DFT results

1. Cd1 S3 Se3 Zn5 (space group R3), neutral sulfur vacancy (site 2 of 3), 24-atom simulation cell, with respect to the elemental phases: hybrid DFT (HSE06) defect formation enthalpy ΔH_f 3.89 eV
2. Ca2 Se4 Sr1 Y1 (space group P2/m), neutral calcium vacancy (site 2 of 2), 32-atom simulation cell, with respect to the elemental phases: hybrid DFT (HSE06) (remark: doubtful: it includes the strain energy of another functional's geometry) defect formation enthalpy ΔH_f 1.67 eV